Calculated properties

Compound & System & Functional & Remark & Quadrupole coupling C_Q of ⁶⁷Zn [MHz] \\
\hline
amorphous phase of InGaZnO$_4$ (270 K/ps quench) & Zn atom (bonded to 4 O; 3.74 Å from the defect) at an O vacancy (charge 0; the missing O was bonded to 2 In and 1 Ga; nearest metals In at 1.0 Å, In at 2.2 Å, Ga at 2.9 Å, Ga at 3.4 Å and Zn at 3.7 Å) & HSE06 on r²SCAN geometries & such values missed their lab check; a learned potential made the glass; the structure isn't a minimum in HSE06 & 16.3 \\